First-principles data

formula & space group & system & functional & remark & eigenvalue of the ¹³⁹La hyperfine interaction tensor with the smallest absolute value [MHz] & lanthanum-139 principal hyperfine constant A$_{2}$ (second largest in magnitude) [MHz] & lanthanum-139 principal hyperfine constant A$_{zz}$ (largest in magnitude) [MHz] \\
\hline
hafnium zirconate & No. 7 & defect pair of La on the Zr site and F on the O site, polar orthorhombic phase, Hf and Zr in alternate (001) planes, charge +1, spin 1/2, on the O site with 2 Hf and 1 Zr at a mean 2.11 Å, about C1 symmetry, nucleus: La with 7 O at 2.29 to 2.94 Å and 1 F at 2.47 Å, part of the defect, 2.32 Å from the atom with the most spin & HSE06 & a lower, rearranged state exists; the isotropic part lacks core polarization & 60.2 & 61.1 & 206 \\
A-lanthanum sesquioxide & - & defect pair of N on the O site and N on the O site, charge -1, spin 1/2, on the O site with 6 La at a mean 2.73 Å and the O site with 4 La at a mean 2.39 Å, about Cs symmetry, nucleus: La with 6 O at 2.37 to 2.80 Å and 1 N at 2.74 Å, 2.74 Å from the atom with the most spin & HSE06 & this charge is never the stable one; the isotropic part lacks core polarization & -17.5 & -19.6 & -24.3 \\
corundum (aluminum(III) oxide) & - & defect pair of La on the Al site and La on the Al site, charge -1, spin 1/2, about C1 symmetry, nucleus: La with 10 O at 2.18 to 3.04 Å, part of the defect and with the most spin & HSE06 & hardly checked against measurements for such a metal; the orbital term is left out, and may be large; the isotropic part lacks core polarization & 128 & 138 & 157 \\